Computed values

Q: What does r2SCAN give for intermetallic Fe6CoIr [P4/mmm, tetragonal]?
A: The worst-axis resistivity scaling figure of merit ρ0 × λ is 13.2 ×10⁻¹⁶ Ω m² and the current spin polarization is 45 %.

Q: What does r2SCAN give for intermetallic Ti2MoNi [P4/mmm, tetragonal]?
A: The worst-axis resistivity scaling figure of merit ρ0 × λ is 12.1 ×10⁻¹⁶ Ω m².